At the HSE06 level, CuGa3P2S2 (Pm) (carriers: electrons) shows a minimum vertical separation between the two lowest conduction bands near the CBM (HSE06, up to 5 eV) of 0.96 eV. At the HSE06 level, VIrGe (F-43m) shows a minimum vertical separation between the two lowest conduction bands near the CBM (HSE06, up to 5 eV) of 0.75 eV. According to HSE06, CuGaSi2As4 (I-4, tetragonal) has a minimum vertical separation between the two lowest conduction bands near the CBM (HSE06, up to 5 eV) of 0.80 eV and a limited electron density-of-states effective mass (HSE06) of 0.28 m_e. According to HSE06, molybdenum diselenide (P-6m2, hexagonal) (carriers: electrons) has a minimum vertical separation between the two lowest conduction bands near the CBM (HSE06, up to 5 eV) of 0.72 eV. At the HSE06 level, YIn11N12 (Cmc2_1, orthorhombic) shows a minimum vertical separation between the two lowest conduction bands near the CBM (HSE06, up to 5 eV) of 2.62 eV. At the HSE06 level, ScSbSe3 (I4/m, tetragonal) (carriers: electrons) shows a minimum vertical separation between the two lowest conduction bands near the CBM (HSE06, up to 5 eV) of 0.02 eV and a limited electron density-of-states effective mass (HSE06) of 1.19 m_e. According to HSE06, ZnSi3P2 (I-4m2) has a minimum vertical separation between the two lowest conduction bands near the CBM (HSE06, up to 5 eV) of 0.80 eV. According to HSE06, InSiPSe (R3m, rhombohedral) has a minimum vertical separation between the two lowest conduction bands near the CBM (HSE06, up to 5 eV) of 0.56 eV and a limited electron density-of-states effective mass (HSE06) of 1.16 m_e.